{"compound": "single Ni adatom on α-cristobalite SiO2(101) with 2.4 OSiMe3 and 2.4 OH per nm²", "system": "unreacted with the surface", "method": "HSE06+D3(BJ)//r2SCAN+rVV10", "remark": "the same calculation in r2SCAN+rVV10 missed its lab check; may include a change of the surface itself; an atom lies within the surface; rests on an intact structure that is metastable against reacting with the surface", "binding energy against the free atom (positive if bound) [eV]": 0.88}
{"compound": "single W adatom on hydroxylated monoclinic HfO2(-111), with 2.3 terminal OH and 2.3 bridging OH per nm²", "system": "unreacted with the surface", "method": "PBEsol", "remark": "the same calculation in r2SCAN+rVV10 missed its lab check; rests on an intact structure that is metastable against reacting with the surface", "binding energy against the free atom (positive if bound) [eV]": 2.89}
{"compound": "single Mn adatom supported on a MoTe2 monolayer sheet", "system": "unreacted with the surface", "method": "PBEsol", "remark": "the same calculation in r2SCAN+rVV10 missed its lab check; an atom lies within the surface", "binding energy against the free atom (positive if bound) [eV]": 3.38}
{"compound": "single Mg atom adsorbed on monolayer 1T-HfS2", "system": "unreacted with the surface", "method": "PBEsol", "remark": "the same calculation in r2SCAN+rVV10 missed its lab check", "binding energy against the free atom (positive if bound) [eV]": 1.75}
{"compound": "single W adatom on Si(100)-(2×1), with one OH and one H on each dimer, and every OH on the same side of the row", "system": "including any reaction with the surface", "method": "HSE06+D3(BJ)//r2SCAN+rVV10", "remark": "the same calculation in r2SCAN+rVV10 missed its lab check; may include a change of the surface itself; an atom lies within the surface; it reacts with the surface, and a lower structure may well be missing", "binding energy against the free atom (positive if bound) [eV]": 5.07}
{"compound": "lone Nb adatom on bare wurtzite ZnO(10-10)", "system": "unreacted with the surface", "method": "r2SCAN+rVV10", "remark": "this method missed its lab check; rests on an intact structure that is metastable against reacting with the surface", "binding energy against the free atom (positive if bound) [eV]": 3.43}
{"compound": "isolated Sb adatom on TiN(111) with F adsorbed at full coverage on the would-be N sites of the next layer", "system": "unreacted with the surface", "method": "PBEsol", "remark": "the same calculation in r2SCAN+rVV10 missed its lab check; rests on an intact structure that is metastable against reacting with the surface; an idealized termination", "binding energy against the free atom (positive if bound) [eV]": 0.02}
{"compound": "single Re atom adsorbed on clean ZrN(100)", "system": "unreacted with the surface", "method": "r2SCAN+rVV10", "remark": "this method missed its lab check", "binding energy against the free atom (positive if bound) [eV]": 4.21}
{"compound": "single Fe atom adsorbed on clean GaAs(110)", "system": "unreacted with the surface", "method": "PBEsol", "remark": "the same calculation in r2SCAN+rVV10 missed its lab check", "binding energy against the free atom (positive if bound) [eV]": 3.51}
{"compound": "single W adatom on bare rutile TiO2(110)", "system": "unreacted with the surface", "method": "PBEsol", "remark": "the same calculation in r2SCAN+rVV10 missed its lab check; rests on an intact structure that is metastable against reacting with the surface; depends on the slab's thickness", "binding energy against the free atom (positive if bound) [eV]": 4.64}
{"compound": "single Fe atom adsorbed on clean InP(110)", "system": "including any reaction with the surface", "method": "HSE06+D3(BJ)//r2SCAN+rVV10", "remark": "the same calculation in r2SCAN+rVV10 missed its lab check; an atom lies within the surface; it reacts with the surface, and a lower structure may well be missing", "binding energy against the free atom (positive if bound) [eV]": 3.25}
{"compound": "single W adatom on bare Si0.5Ge0.5(100), with buckled dimers (p(2×2))", "system": "including any reaction with the surface", "method": "HSE06+D3(BJ)//r2SCAN+rVV10", "remark": "the same calculation in r2SCAN+rVV10 missed its lab check; may include a change of the surface itself; it reacts with the surface, and a lower structure may well be missing", "binding energy against the free atom (positive if bound) [eV]": 5.25}
{"compound": "single Au adatom supported on a MoSe2 monolayer sheet", "system": "unreacted with the surface", "method": "r2SCAN+rVV10", "remark": "this method missed its lab check", "binding energy against the free atom (positive if bound) [eV]": 1.04}
{"compound": "single W adatom on bare C54-TiSi2(001)", "system": "unreacted with the surface", "method": "RPBE", "remark": "the same calculation in r2SCAN+rVV10 missed its lab check; rests on an intact structure that is metastable against reacting with the surface; the thin slab distorts; the surface is metastable, as it has a lower form", "binding energy against the free atom (positive if bound) [eV]": 4.75}
{"compound": "single Mn atom adsorbed on clean NiAl(110)", "system": "unreacted with the surface", "method": "RPBE", "remark": "the same calculation in r2SCAN+rVV10 missed its lab check", "binding energy against the free atom (positive if bound) [eV]": 2.32}